Calculated properties

[HSE] uranyl selenite (UO₂(SeO₃)) (space group No. 11), (1 0 1) facet, terminated by 2 O, with 2 O and O beneath, from the bulk band edges: CBM depth below vacuum = 4.5 eV
[r²SCAN with HSE06 band edges] Zn₃BeSe₄ (space group No. 121), vacant Zn site (Va_Zn), site 2a at 0 0 0, in the growth that favours it most: ΔH_f (E_F = E_VBM + E_g/2) = 0.57 eV
[r²SCAN with HSE06 band edges] SrCaO₂ (space group No. 141), vacant Sr site (Va_Sr): (-/2-) CTL above the VBM = 1.48 eV, (-/2-) CTL below the CBM = 3.54 eV
[r²SCAN+rVV10 with HSE06 band edges] MgCdTe₂ (space group No. 115), vacant Mg site (Va_Mg) (remark: further charges may be stable): (-/2-) CTL above the VBM = 1.17 eV, (-/2-) CTL below the CBM = 1.20 eV
[r²SCAN] neodymium(III) formate (Nd(HCO₂)₃) (space group No. 160), (112̄0) facet, O-terminated, with H, C and O beneath, from the bulk band edges (remark: 4f levels left out): CBM depth below vacuum = 2.2 eV
[r²SCAN] Sr3Pt2O6 (space group C2/c), (010) surface, ending in Sr2O2 over Sr: E_surf = 1.2 J/m2
[HSE] CuBSeS (space group Cc), S vacancy: (2+/0) CTL above the VBM = 0.40 eV, (2+/0) CTL below the CBM = 1.98 eV, (0/-) CTL above the VBM = 1.07 eV, (0/-) CTL below the CBM = 1.30 eV, (-/2-) CTL above the VBM = 1.80 eV, (-/2-) CTL below the CBM = 0.57 eV
[r²SCAN with HSE06 band edges] Sr2ZnSi2O7 (space group P-421m), Li on Sr's site (remark: further charges may be stable): E_ZPL (electron capture, initial charge 0) = 4.58 eV, Franck-Condon shift d_FC for capture of an electron by a center of charge 0 = 1.17 eV, mean phonon energy ħω for electron capture at q = 0 = 76 meV, classical NMP barrier (e⁻ capture, initial charge state 0) = 2.49 eV, peak emission energy E_em for electron capture at charge 0 (if radiative) = 3.41 eV, spectral width of the emission at T = 300 K (e⁻ capture, initial q = 0) = 0.74 eV
[r²SCAN] barium pentafluoroaluminate (BaAlF₅) (space group No. 19), neutral vacant Al site (Va_Al), Al-rich: E_form = 17.0 eV
[r²SCAN+rVV10] FeTaTe₃ (space group No. 11), Fe–Ta exchange defect, charge: 0: antisite pair formation energy (nearby sites) = 1.59 eV
[r²SCAN] EuCdPb (space group P63mc), dilute Al solute (remark: it replaces Pb): dissolution energy at saturation = -0.01 eV, solute relaxation volume = -11.2 Å³ per solute atom
[r²SCAN] Dy₄B₄O₁₁F₂ (space group No. 15), (0 0 1) facet, B-terminated, with O and O beneath (remark: 4f levels left out): calculated E_g(surface) = 6.16 eV
[r²SCAN+U] Ba₂YMoO₆ (space group No. 2), (1 1̄ 0) facet, O-terminated, with YMoO₂ beneath and, on the other side, O-terminated, with 2 Ba beneath: γ_avg = 1.01 J/m2, position of filled surface states above the valence band edge = 0.16 eV, directionally averaged mean tensile surface stress f = 0.8 N/m
[r²SCAN] BN (space group F-43m), S on N's site next to a vacancy of N (remark: S_N–v_N(0) can rearrange into a lower defect; S_N–v_N(-2) can rearrange into a lower defect; S_N–v_N(-2) has rearranged away from the named sites; S_N–v_N can rearrange into a lower defect): (0/2-) CTL above the VBM = 4.40 eV
[r²SCAN] ScRu₂Al (space group No. 123), (1 1 1) facet, ScRu₂Al-terminated, with ScRu₂Al beneath: E_surf = 2.1 J/m2
[r²SCAN+rVV10 with HSE06 band edges] 1T-PtS2 (space group P-3m1), P on S's site, in the growth that favours it most: ΔH_f (E_F = E_VBM + E_g/2) = 1.19 eV
[r²SCAN] CrB-type niobium monoboride, (0 1 0) facet, Nb-terminated, with B beneath: E_surf = 3.5 J/m2
[r²SCAN+U] SrZnNi(PO4)2 (space group P-1), (010) surface, ending in Zn over O, O, O, P and O: outward displacement of the outermost Zn atoms relative to the slab centre = -0.74 Å
[r²SCAN with HSE06 band edges] MgSn(BO3)2 (space group R-3), N on O's site: ZPL energy for hole capture by the -1 charge state = 3.32 eV, structural relaxation energy after a defect of charge -1 captures a hole = 1.14 eV, average vibrational quantum for hole capture by a center of charge -1 = 98 meV, lower-bound Huang-Rhys factor for capture of a hole by the defect with charge -1 = 11.6, classical barrier height E_b for nonradiative h⁺ capture at q = -1 = 1.04 eV, emission maximum assuming radiative hole capture by a center of charge -1 = 2.18 eV
[HSE] 4H-silicon carbide (space group No. 186), K on the Si site (K_Si), site 2a at 0 0 0: (+/0) CTL above the VBM = 1.16 eV, (+/0) CTL below the CBM = 1.99 eV, (0/-) CTL above the VBM = 1.70 eV, (0/-) CTL below the CBM = 1.44 eV, (-/2-) CTL above the VBM = 2.03 eV, (-/2-) CTL below the CBM = 1.11 eV
[r²SCAN] LaNiBN (space group No. 129), neutral vacant La site (Va_La), La-rich: unrelaxed defect formation energy = 4.42 eV, net moment change = 0.0 μB
[r²SCAN] gamma-tantalum oxynitride, neutral vacant O site (Va_O), site 4i at 0.36 0 0.79, O-rich: E_form = 6.1 eV
[r²SCAN] MgHgS₂ (space group No. 160), (011̄8) facet, MgHgS₂-terminated, with MgHgS₂ beneath, from the bulk band edges: CBM depth below vacuum = 4.9 eV
[r²SCAN] TiTa₃N₄ (space group No. 221), (2 1 1) facet, terminated by half a plane of Ta₂N₂, with TiTaN₂ beneath: outward displacement of the outermost Ta atoms relative to the slab centre = -0.38 Å, outward displacement of the outermost N atoms relative to the slab centre = -0.25 Å
[r²SCAN] spinel copper thiochromite, (1 1 1) facet, terminated by half a plane of Cr, with Cu beneath: half the trace of the surface stress tensor (tensile positive) = -0.4 N/m
[r²SCAN with HSE06 band edges] yttrium oxytungstate (Y₂WO₆) (space group No. 19), Zr on the Y site (Zr_Y), site 4a at 0.02 0.1 0.47 (remark: further charges may be stable): ZPL energy for hole capture by the 0 charge state = 3.84 eV, structural relaxation energy after a defect of charge 0 captures a hole = 0.96 eV, average vibrational quantum for hole capture by a center of charge 0 = 77 meV, lower-bound Huang-Rhys factor for capture of a hole by the defect with charge 0 = 12.4, classical barrier height E_b for nonradiative h⁺ capture at q = 0 = 2.17 eV, emission maximum assuming radiative hole capture by a center of charge 0 = 2.88 eV
[r²SCAN with HSE06 band edges] chalcopyrite-type CuPN₂, Ag on the Cu site (Ag_Cu): unpaired-spin count for q = +1 = 1, unpaired-spin count for q = 0 = 0.00
[r²SCAN] CuMg₂(PO₄)₂ (space group No. 2), (0 0 1) facet, O-terminated, with O and Mg beneath, from the bulk band edges: CBM depth below vacuum = 5.4 eV
[DD-RSH-CAM] LiTlNd₂Mo₄O₁₆ (space group No. 15), vacant Tl site (Va_Tl) (remark: further charges may be stable; 4f levels left out): (0/-) CTL above the VBM = 0.99 eV, (0/-) CTL below the CBM = 3.76 eV
[r²SCAN] Sr4Ti3IrO12 (space group P4/m), (110) surface, ending in Sr4O4 over 2 O, from the bulk band edges: CBM depth below vacuum = 2.5 eV
[r²SCAN+rVV10] Sc₃SeBr₇ (space group No. 156): exfoliation energy (E_exf) = 12.9 meV/Å^2, exfoliation energy = 59 meV/atom, work function difference ΔΦ between the two faces of the monolayer = 0.21 eV, layer thickness d (between outermost atomic centres) = 3.10 Å, strain ε of the layer when freed from the bulk = 0.2 %
[r²SCAN+rVV10] ZnIn₄P₄S (space group No. 160), (011̄20) facet, ZnIn₄P₄S-terminated, with ZnIn₄P₄S beneath: γ_avg = 0.79 J/m2, directionally averaged mean tensile surface stress f = 0.6 N/m